## NpN (space group P6_3mc)
LDA results
calculated Eg: 0.00 eV
experimental value: NpN (phase not stated): band gap 0 eV (metallic, no gap)

## InMg2SbO6 (space group R3)
sX-LDA results
calculated lowest direct bandgap: 3.950 eV
median optical transition energy: 10.78 eV

## Zn2SSe (space group Cm), +0.5% uniaxial strain along [100]
PBEsol results
electron effective mass: 0.13 m_e

## CrNbZrC (space group P-6m2)
BEEF-vdW results
cell volume per atom: 14.7 Å^3/atom